DFT results

We ran r2SCAN+rVV10//rev-vdW-DF2 on RhH(CO)4* → Rh(CO)4* + H* on Rh(111) already carrying 7.9 × 10¹⁴ O adatoms/cm² (slab cell with a surface area of 1.01 nm²) (remark: the same calculation in rev-vdW-DF2 missed its lab check on clean surfaces' barriers; the layer rearranges into a higher form than its reference, and a lower one may exist; the search may have missed a lower arrangement of the layer; the saddle is mainly another motion than the bond's breaking; the slab's lower magnetic state isn't used) and found that its Ea,app (from the gas-phase reactant) is -2.22 eV.

When the elementary step SiH(CH3)3* → Si(CH3)3* + H* on CH3-covered Mo(110) with 7.1 preadsorbed CH3 per nm² (slab cell with a surface area of 1.12 nm²) is calculated with r2SCAN+rVV10//rev-vdW-DF2 (remark: the same calculation in rev-vdW-DF2 missed its lab check on clean surfaces' barriers; any barrier to entering the layer is left out), the Ea,app (from the gas-phase reactant) is 0.00 eV.

When CH3OH* → CH3O* + H* on Ru(0001) precovered with 1.3 cod nm⁻² (1.59 nm² cell, cod: 1,5-cyclooctadiene) is calculated with r2SCAN+rVV10//rev-vdW-DF2 (remark: the same calculation in rev-vdW-DF2 missed its lab check on clean surfaces' barriers; any barrier to entering the layer is left out), the Ea,app (from the gas-phase reactant) is -0.12 eV.

When the reaction Ir(hfac)(CO)2* → Ir(CO)2* + hfac* on Ir(111) precovered with 7.4 Si per nm² (1.61 nm² cell, hfac: hexafluoroacetylacetonate) is calculated with r2SCAN+rVV10//rev-vdW-DF2 (remark: the same calculation in rev-vdW-DF2 missed its lab check on clean surfaces' barriers; only an estimate, as no saddle converged), the Ea,app (from the gas-phase reactant) is -3.00 eV.